First-principles data

crystal  space group  case  functional  remark  result
Al3In3Sb2As4  P3m1  (11-20) in-plane biaxial strain of -2%  MACE-MPA-0 (machine-learned potential)  without LO-TO splitting  highest optical phonon frequency at Γ 351 cm-1
HgMnSe2  R-3m  -  PBEsol  -  lowest Γ-point phonon frequency excluding acoustic modes (imaginary reported as negative) 13.49 cm-1
RhKF6  R-3  -  HSE06  -  theoretical energy band gap 1.95 eV
Pt2Se3Te  P3m1  +1% [1-100] uniaxial strain  HISS  -  theoretical energy band gap 0.00 eV
BeLiKTe2  P3m1  -  LDA+U  -  lowest Γ-point phonon frequency excluding acoustic modes (imaginary reported as negative) 58.22 cm-1; mean clamped-ion dielectric constant 5.736; mean long-wavelength refractive index 2.395; ne − no -0.176
VSrNO2  Ima2  fixed SrNbNO2 cell  PET-OMAD-S (machine-learned potential)  without LO-TO splitting  highest optical phonon frequency at Γ 896 cm-1
BiSc2NaO6  R3  at p = 8 GPa  r2SCAN  -  theoretical energy band gap 2.49 eV
Sr2SeTe  R-3m  -  HSE06  -  theoretical energy band gap 2.56 eV
AlAg2F5  Immm  -  HSE06  -  theoretical energy band gap 3.51 eV
Pt2Cl5F3  Cm  -  r2SCAN  -  cell volume per atom 19.5 Å^3/atom
Ga3Y4Mg  P4/mmm  -  AM05  doubtful: it includes the strain energy of another functional's geometry  formation energy -0.51 eV per atom
InBi  P4/nmm  -  LDA  -  near-Fermi-level density of states (DOS, window half-width ≈ 0.4 eV) 0.350 states/eV per atom
Hg3ZnSTe3  R3m  +2.4% biaxial strain in the (11-20) plane  Stillinger-Weber (force field)  -  E(ε) − E(0) 7.917 meV atom⁻¹; average in-plane normal stress (+ tensile, − compressive) 1.762 GPa
Mn4STe3  R3m  fixed Zn4STe3 cell  BLYP  -  near-Fermi-level density of states (DOS, window half-width ≈ 0.2 eV) 0.853 states/eV per atom; spin polarization P close to the Fermi level -34.02 %; maximum local spin moment 4.161 μB
SnAuBa  P63/mmc  (11-20) in-plane biaxial strain of +0.75%  PET-MAD-S 1.6 (machine-learned potential)  -  E(ε) − E(0) 0.833 meV atom⁻¹; average in-plane normal stress (+ tensile, − compressive) 0.522 GPa
diamond cubic elemental tin  -  (111) in-plane biaxial strain of -1%  mBEEF  -  near-Fermi-level density of states (DOS, window half-width ≈ 0.2 eV) 0.046 states/eV per atom; E(ε) − E(0) 2.521 meV atom⁻¹; average in-plane normal stress (+ tensile, − compressive) -0.982 GPa